Computed values

DFT (PBEsol) run on monoclinic In4Ga2P3As3 [Cm] finished: shortest P–neighbor distance in the first coordination shell = 2.413 Å, distance from phosphorus to the furthest atom in its first coordination sphere = 2.557 Å
DFT (r2SCAN) run on InGaAl2P4 [Pm] finished: shortest P–neighbor distance in the first coordination shell = 2.352 Å, distance from phosphorus to the furthest atom in its first coordination sphere = 2.552 Å
DFT (PBE) run on monoclinic Ga4Al4NP7 [Cm] finished: shortest P–neighbor distance in the first coordination shell = 2.340 Å, distance from phosphorus to the furthest atom in its first coordination sphere = 2.486 Å
DFT (PBEsol) run on monoclinic Pb2P2S7 [C2] finished: shortest P–neighbor distance in the first coordination shell = 1.996 Å, distance from phosphorus to the furthest atom in its first coordination sphere = 2.152 Å
DFT (r2SCAN) run on In4PO4I [C2/m] finished: shortest P–neighbor distance in the first coordination shell = 2.635 Å, distance from phosphorus to the furthest atom in its first coordination sphere = 2.635 Å
DFT (PBE) run on monoclinic In3N2P [Cm] finished: shortest P–neighbor distance in the first coordination shell = 2.456 Å, distance from phosphorus to the furthest atom in its first coordination sphere = 2.539 Å
DFT (PBEsol) run on monoclinic TaNb5AsP5 [Cm] finished: shortest P–neighbor distance in the first coordination shell = 2.512 Å, distance from phosphorus to the furthest atom in its first coordination sphere = 2.547 Å
DFT (r2SCAN) run on monoclinic Nb3AsP2 [C2] finished: shortest P–neighbor distance in the first coordination shell = 2.518 Å, distance from phosphorus to the furthest atom in its first coordination sphere = 2.583 Å
DFT (r2SCAN) run on monoclinic Al4NPAs2 [Cm] finished: shortest P–neighbor distance in the first coordination shell = 2.303 Å, distance from phosphorus to the furthest atom in its first coordination sphere = 2.404 Å
PBE+D3(BJ) run on monoclinic Bi4P3Cl3 [C2/m] finished: shortest P–neighbor distance in the first coordination shell = 2.312 Å, distance from phosphorus to the furthest atom in its first coordination sphere = 2.883 Å
DFT (PBEsol) run on monoclinic In5P3Sb2 [Cm] finished: shortest P–neighbor distance in the first coordination shell = 2.540 Å, distance from phosphorus to the furthest atom in its first coordination sphere = 2.589 Å
DFT (PBE) run on monoclinic AlGa5P6 [Cm] finished: shortest P–neighbor distance in the first coordination shell = 2.379 Å, distance from phosphorus to the furthest atom in its first coordination sphere = 2.386 Å
DFT (PBEsol) run on monoclinic InAl3P4 [Pm] finished: shortest P–neighbor distance in the first coordination shell = 2.336 Å, distance from phosphorus to the furthest atom in its first coordination sphere = 2.534 Å
DFT (PBE) run on monoclinic Al12Sb3PAs8 [Cm] finished: shortest P–neighbor distance in the first coordination shell = 2.406 Å, distance from phosphorus to the furthest atom in its first coordination sphere = 2.449 Å